r²SCAN predicts that an O atom (bonded to 1 In, 1 Ga and 2 Zn; 2.59 Å from the defect) at an O vacancy holding two H (charge 0; as two H on metals; the missing O was bonded to 2 In and 1 Zn; nearest metals In at 2.0 Å, Zn at 2.1 Å, In at 2.1 Å, Zn at 3.6 Å and Zn at 3.6 Å) in InGaZnO4 in a low-density amorphous state at 5.53 g/cm³ (remark: not checked against measurements; a learned potential made the glass; with the core hole its sign may differ) has an initial-state contribution to the O 1s binding energy shift from the average over O atoms in the defect-free film of 0.39 eV and a defect-induced initial-state shift in the O 1s binding energy of the same atom of 0.31 eV.